Computed values

- Cs2NiBrCl5 (space group I4mm, No. 107): DFT-LDA heat of formation -1.41 eV per atom
- Ga6AlBP4Sb4 (space group Cm, No. 8): SOGGA11 (remark: doubtful: it includes the strain energy of another functional's geometry) heat of formation -0.09 eV per atom
- H6InGaN2F6 (space group Cm, No. 8): r2SCAN+D3(BJ) (remark: doubtful: it includes the strain energy of another functional's geometry) heat of formation -1.71 eV per atom
- SrSiV2O8 (space group P-3, No. 147): BEEF-vdW (remark: doubtful: it includes the strain energy of another functional's geometry) heat of formation -2.64 eV per atom
- Pd5AuCu2 (space group I4/mmm, No. 139): DFT (PBEsol) heat of formation -0.06 eV per atom
- KHI2 (space group I4/mcm, No. 140): PET-OMat-S (machine-learned potential) heat of formation -0.85 eV per atom
- GaAl2As3 (space group Pmn21, No. 31): hybrid DFT (HSE06) heat of formation -0.57 eV per atom
- Au2Ag (space group Cmcm): OFR2 (remark: doubtful: it includes the strain energy of another functional's geometry) heat of formation -0.05 eV per atom